First-principles data

Ir(111) with one fcc-bound O atom per four top-layer Ir atoms (2×2 periodicity), Br atom (bonded to 3 Ir of the surface; Br-surface Ir 2.60 to 2.62 Å) of reacted SiBr4 (split into Br2Si (on Ir and O) and 2 × Br (on Ir)), at a coverage of 0.98/nm² by r2SCAN ΔSCF on r2SCAN+rVV10 geometries (remark: not checked against measurements; other products may be lower) → Br 3d5/2 binding energy shift relative to Br bonded to Si in gas-phase SiBr<sub>4</sub> (work function of the adsorbate-free surface added) -1.84 eV, Br 3d5/2 BE shift, initial-state part (adsorbate-free surface WF added, reference: Br bonded to Si in gas-phase SiBr<sub>4</sub>) 1.49 eV, Br 3d5/2 BE shift due to final-state effects, referenced to Br bound to Si in SiBr<sub>4</sub> vapor (WF of the adsorbate-free surface added to the BE) -3.33 eV
pristine molybdenum (110) substrate, Br atom (in Br4Ti; bonded to Ti, and to 3 Mo of the surface; one of 2 alike) of reacted TiBr4 (split into Br2Ti (on Mo) and 2 × Br (on Mo)), at a coverage of 0.89/nm² by RPBE ΔSCF on r2SCAN+rVV10 geometries (remark: not checked against measurements; other products may be lower) → Br 3d5/2 binding energy shift relative to Br bonded to Ti in gas-phase TiBr<sub>4</sub> (work function of the adsorbate-free surface added) -1.59 eV
H/Si(111) (1 ML, one H on each top Si), Br atom (bonded to Si of the surface; one of 2 alike) of reacted Br2 (split into 2 × Br (on Si)), at a coverage of 0.87/nm² by HSE06 ΔSCF on r2SCAN+rVV10 geometries (remark: not checked against measurements; other products may be lower) → Br 3d5/2 core-level shift with respect to Br bound to another Br in gaseous Br<sub>2</sub> -3.51 eV
TiN(111) slab capped by a complete layer of NH in place of the next N plane, Br atom (no bond to the surface; accepting 3 H bonds from N) of reacted HBr (split into Br (with no bond to the surface) and H (on N)), at a coverage of 1.08/nm² by RPBE ΔSCF on r2SCAN+rVV10 geometries (remark: not checked against measurements; an idealized termination; other products may be lower) → Br 3d5/2 binding energy shift relative to Br bonded to H in gas-phase HBr (work function of the adsorbate-free surface added) -7.39 eV
GaN(10-10) with one NH<sub>2</sub> adsorbed at each top-layer Ga site and one H at each top-layer N site, Br atom (no bond to the surface; accepting 5 H bonds from N) of reacted HBr (split into Br (with no bond to the surface) and H (on N)), at a coverage of 1.01/nm² by r2SCAN ΔSCF on r2SCAN+rVV10 geometries (remark: not checked against measurements; other products may be lower) → Br 3d5/2 binding energy minus that of Br bonded to H in gaseous HBr -5.54 eV, Br 3d5/2 binding-energy shift excluding final-state relaxation, relative to Br bound to H in gaseous HBr -3.17 eV, screening contribution to the Br 3d5/2 binding energy shift with respect to Br bound to H in gaseous HBr -2.37 eV